Formula; Case; Functional; Remark; Result
a-SiO₂ (4.1 OH/nm²); reaction O-H* + WCl5 → O-WCl4* + HCl, 1.45 nm² cell; r2SCAN+rVV10; "one patch of a glass that a learned potential made; the slab has a lower form"; product-state length of the newly formed W–O bond 1.84 Å
a-HfO₂ (6.7 OH/nm²); reaction WCl5 → WCl4* + Cl*, 1.19 nm² cell; r2SCAN+rVV10; "one patch of a glass that a learned potential made; other bonds change too"; "product-state length of the newly formed W–O bond 1.70 Å; product-state length of the newly formed Cl–Hf bond 2.56 Å"